Calculated properties

| compound | space group | system | method | remark | surface energy γ [J/m2] |
|---|---|---|---|---|---|
| Ti4VGe3 | I4/mcm | (100) surface, 9.9 Å film | DFT-r2SCAN | - | 2.19 |
| Pb<sub>3</sub>Zn<sub>2</sub>S<sub>2</sub>Te<sub>3</sub>(010) slab | No. 8 | 8.2 Å thick film | DFT-HSE06 | - | 0.23 |
| CoGa<sub>3</sub>(100) slab | No. 136 | 12.4 Å thick film | DFT-PBEsol | - | 1.77 |
| BaTiF<sub>6</sub>(11-20) slab | No. 166 | 14.8 Å thick film | PET-MAD-S 1.6 (machine-learned potential) | - | 0.28 |
| Zr<sub>3</sub>Fe(100) slab | No. 63 | 6.5 Å thick film | HSEsol | doubtful: it includes the strain energy of another functional's geometry | 1.92 |
| Ir<sub>2</sub>PdSi<sub>2</sub>(100) slab | No. 127 | 10.5 Å thick film | SevenNet-0 (machine-learned potential) | - | 1.07 |
| MoMn<sub>2</sub>Ga(110) slab | No. 225 | 8.2 Å thick film | DFT-r2SCAN | doubtful | 1.70 |
| K<sub>2</sub>TiBr<sub>4</sub>I<sub>2</sub>(001) slab | No. 12 | 6.2 Å thick film | HSE12 | doubtful: it includes the strain energy of another functional's geometry | 0.04 |
| PbSnSe2 | Cmmm | (100) surface, 10.6 Å film | BEEF-vdW | doubtful: it includes the strain energy of another functional's geometry | 0.35 |
| Ti<sub>8</sub>N<sub>3</sub>O<sub>2</sub>(110) slab | No. 12 | 15.1 Å thick film | DFT-PBEsol | - | 2.23 |
| In<sub>3</sub>Al<sub>2</sub>P<sub>4</sub>As(010) slab | No. 44 | 8.1 Å thick film | r2SCAN+SOC | doubtful: it includes the strain energy of another functional's geometry | 0.79 |
| arsenopyrite-type RhP2 | P21/c | (100) surface, 10.6 Å film | DFT-r2SCAN | - | 1.19 |